Calculated properties

r2SCAN+rVV10 predicts that Fr2Te2Se3 (C2/m) has a V/N of 37.7 Å^3/atom.

hybrid DFT (HSE06) gives Cs3LiU2S6 (C2/m) a calculated min. direct gap of 2.34 eV.

DFT (r2SCAN) gives K3Nb3Si2O13 (P-62c) a band-gap shift per unit pressure of 26.3 meV/GPa, a calculated V(dE_g/dV) of -3.49 eV, a calculated V(∂E_g^dir/∂V) of -3.49 eV and a bulk modulus of 133 GPa.

DFT (r2SCAN) predicts that Ce2IrIn8 (P4/mmm) has a free-carrier plasma energy without interband screening of 3.37 eV, a smallest principal Drude plasma energy ħω_p of 2.18 eV, a localized surface plasmon resonance quality factor −ε_1/ε_2 at 633 nm of 0.23, a solar absorptance α_s (opaque) of 38 %, a visible light transmittance of a 10 nm film of 22 % and a ⟨ε_2^inter⟩ (800–2500 nm) of 42.

DFT (r2SCAN) gives Rb4K2BiSb (P-6m2) a r²SCAN energy gap without spin-orbit interaction of 0.46 eV.

DFT (r2SCAN) gives GdRh2B2C (I4/mmm) a calculated electronic band gap of 0.00 eV.

DFT (r2SCAN) predicts that ScNiPd (C2/m) has a formation enthalpy of -0.60 eV per atom.

DFT (r2SCAN) predicts that KB21H18 (C2) has a shear modulus G of 4.7 GPa, a Young's modulus of 12.1 GPa, a Poisson's ratio σ of 0.29, a mass density of 1.25 g/cm³, a bulk modulus of 9.4 GPa and an elastic anisotropy index Aᵁ of 1.4.

DFT (r2SCAN) gives Rh3Ir (Cmmm) a spectral extent of optical hyperbolicity of 0.00 eV and a ⟨ε_2^inter⟩ (800–2500 nm) of 61.

r2SCAN+rVV10 predicts that K3Sr2USe6 (C2/m) has a b-axis electron effective mass of 3.5 m_0, an electron m* at 2° relative to the a axis of 9.4 m_0 and an electron m* at 2° relative to the a–b plane normal of 13 m_0.

r2SCAN+rVV10 gives Sr3Ce2HfAs6 (C2/m) a calculated min. direct gap of 0.64 eV and a bandgap calculated with spin–orbit coupling (SOC) of 0.53 eV.

DFT (r2SCAN) predicts that Zr2NiIr (Pmn21) has an electric field gradient V_zz at Ni of 2.63 ×10²¹ V/m², a Ni quadrupolar asymmetry parameter η_Q of 0.82, a magnitude of the Ni quadrupole coupling constant of 10.3 MHz and a Ni NQR frequency ν_NQR (highest line) of 5.70 MHz.

r2SCAN+rVV10 predicts that ZrS3 (P21/m) has an avg. Bader vol. (Zr) of 12.1 Å^3 and an avg. Bader vol. (S) of 23.9 Å^3.

DFT (r2SCAN) predicts that YZrAu4 (P4/mmm) has a Bader partial charge averaged over Y sites of 1.80 e, a Bader partial charge averaged over Zr sites of 1.83 e and a Bader partial charge averaged over Au sites of -0.91 e.

r2SCAN+U predicts that V5W3O20 (P-1) has a band-gap shift per unit pressure of -14.9 meV/GPa, a calculated V(dE_g/dV) of 1.63 eV, a calculated V(∂E_g^dir/∂V) of 1.58 eV, a logarithmic volume derivative of the magnetic moment of 0.17 and a bulk modulus of 109 GPa.

DFT (r2SCAN) predicts that NbW3Be8 (P3m1) has a Bader partial charge averaged over Nb sites of 0.67 e, a Bader partial charge averaged over W sites of -1.54 e and a Bader partial charge averaged over Be sites of 0.49 e.

r2SCAN+rVV10 shifted to the HSE06 gap gives FrBCl4 (Pmn21) a direct absorption edge (α = 1 μm⁻¹) of 7.25 eV, a calculated absorption edge offset above E_g of 0.46 eV, a direct absorption edge (α = 10 μm⁻¹) of 7.82 eV, a direct optical absorption coefficient α at λ = 589 nm of 0.00 per μm and a photovoltaic efficiency limit of a 0.5 μm film from direct optical transitions of 0.0 %.

r2SCAN+rVV10 gives ZnH2Cl2 (P42/mmc) a n(Zn 3d) per atom summed over filled states of 10, a band center ε_3d − E_VBM of occupied Zn states of -4.88 eV, a n(H 1s) per atom summed over filled states of 1.0, a band center ε_1s − E_VBM of occupied H states of -3.00 eV, a n(Cl 3p) per atom summed over filled states of 5.6 and a band center ε_3p − E_VBM of occupied Cl states of -1.50 eV.

r2SCAN+rVV10 predicts that C4H32Ca3O26P2 (P-1) has a calculated electronic band gap of 5.47 eV.

r2SCAN+rVV10 gives La7AuBr12 (P-1) a first-neighbor distance r(La–Au) of 2.94 angstrom and a first-neighbor distance r(La–Br) of 3.00 angstrom.

DFT (r2SCAN) gives Ti4CuZn (P4/mmm) an avg. Bader vol. (Ti) of 13.4 Å^3, an avg. Bader vol. (Cu) of 18.3 Å^3 and an avg. Bader vol. (Zn) of 19.3 Å^3.

DFT (r2SCAN) gives LiCu3TiSe4 (P-43m) a first-neighbor distance r(Ti–Se) of 2.40 angstrom, a first-neighbor distance r(Cu–Se) of 2.45 angstrom and a first-neighbor distance r(Li–Se) of 2.54 angstrom.

DFT (r2SCAN) predicts that Sc2Mg3Hf2 (Cmmm) (remark: elastically unstable) has a stiffness coefficient c11 of 125 GPa, a stiffness coefficient c12 of 24.1 GPa, a stiffness coefficient c13 of 27.1 GPa, a stiffness coefficient c22 of 135 GPa, a stiffness coefficient c23 of 3.7 GPa and a stiffness coefficient c33 of 121 GPa.

DFT (r2SCAN) predicts that SrCa2LaIn4 (R-3m) has a magnitude of the Ca quadrupole coupling constant of 0.225 MHz, a Ca NQR frequency ν_NQR (highest line) of 0.048 MHz, an electric field gradient V_zz at La of -2.79 ×10²¹ V/m², a La quadrupolar asymmetry parameter η_Q of 0.00, a magnitude of the La quadrupole coupling constant of 13.9 MHz and a La NQR frequency ν_NQR (highest line) of 2.98 MHz.